First-principles data

Task: estimate the LAK result for Ruddlesden–Popper Sr₃V₂O₇ (pressure: 4.5 GPa).
Answer: density of states within about 0.4 eV of the Fermi level 0.321 states/eV per atom, spin polarisation near the Fermi level 95.58 % and largest spin moment on one atom 1.004 μB

Task: estimate the rev-vdW-DF2 result for PtSe2 (Pa-3).
Answer: density of states within about 0.4 eV of the Fermi level 0.615 states/eV per atom

Q: What does r²SCAN give for Sc7Ni2Te2 (Imm2) (+3% uniaxial strain along [100])?
A: The density of states within about 0.4 eV of the Fermi level is 0.871 states/eV per atom, the energy relative to the unstrained cell is 5.626 meV/atom and the uniaxial stress, positive in tension is 2.611 GPa.

Q: What does GGA-PBEsol give for the Co-Ru-Pt-Ni compound Co₃RuPtNi₃ (Fmmm, orthorhombic)?
A: The density of states within about 0.4 eV of the Fermi level is 1.398 states/eV per atom, the spin polarisation near the Fermi level is -26.27 % and the largest spin moment on one atom is 1.579 μB.

Task: estimate the vdW-DF-cx result for In₄CdS₃ (indium cadmium sulfide) (P2/c, monoclinic).
Answer: density of states within about 0.4 eV of the Fermi level 0.294 states/eV per atom

Q: What does GGA-PBEsol give for MgGeAl2In2Te8 (Cm)?
A: The density of states within about 0.4 eV of the Fermi level is 0.207 states/eV per atom.

Q: What does r²SCAN+D3(BJ) give for Hf₄ZrS₉Te (P3m1, trigonal) ((0001) biaxial strain, ε_∥ = +1%, ε_⊥ = 0)?
A: The density of states within about 0.4 eV of the Fermi level is 0.186 states/eV per atom, the energy relative to the unstrained cell is 2.018 meV/atom and the mean in-plane stress, positive in tension is 1.565 GPa.

Q: What does GGA-PBEsol give for TiNbW2Al12 (Pmmm)?
A: The density of states within about 0.4 eV of the Fermi level is 0.353 states/eV per atom, the shear modulus (Hill average) is 98.80 GPa, the Young's modulus (Hill average) is 239.2 GPa, the Poisson's ratio (Hill average) is 0.211, the longitudinal speed of sound in a polycrystal is 6.880 km/s and the transverse speed of sound in a polycrystal is 4.164 km/s.

Q: What does DFT-LDA give for 4Hb-TaS2 (P63/mmc) (-3% uniaxial strain along [1-100])?
A: The density of states within about 0.4 eV of the Fermi level is 0.510 states/eV per atom.

Q: What does r²SCAN+D3(BJ)-ATM give for TiNb15 (Pm-3m) (+2.4% biaxial strain in the (110) plane, other dimensions held)?
A: The density of states within about 0.4 eV of the Fermi level is 1.456 states/eV per atom, the energy relative to the unstrained cell is 23.14 meV/atom and the mean in-plane stress, positive in tension is 8.047 GPa.

Task: estimate the BEEF-vdW result for Nb₃Co₄Ge₄ (niobium cobalt germanide) (Immm, orthorhombic) (at the lattice parameters of Hf₃Co₄Ge₄).
Answer: density of states within about 0.4 eV of the Fermi level 0.826 states/eV per atom

Task: estimate the SCAN result for Zr₄S₅Se₂Te (P3m1, trigonal) (pressure: 6 GPa) (remark: doubtful: the average over energy may be far from the value at the Fermi level itself, and can even change the other way).
Answer: density of states within about 0.4 eV of the Fermi level 0.379 states/eV per atom

Task: estimate the GGA-PBEsol result for Y₃Sc₃AsTe₅ (Cm, monoclinic).
Answer: density of states within about 0.4 eV of the Fermi level 0.518 states/eV per atom

Task: estimate the r²SCAN result for the Sc-Ti-Co compound ScTi₃Co₈ (R3m, rhombohedral) (remark: doubtful: a missing or small moment may come from starting with too little spin, or none).
Answer: density of states within about 0.4 eV of the Fermi level 1.275 states/eV per atom

Q: What does LAK give for InSnBi (Pnma)?
A: The density of states within about 0.4 eV of the Fermi level is 0.503 states/eV per atom.

Task: estimate the HISS result for the Hf-Rh-Sn compound HfRhSn (Pnma, orthorhombic).
Answer: density of states within about 0.4 eV of the Fermi level 0.435 states/eV per atom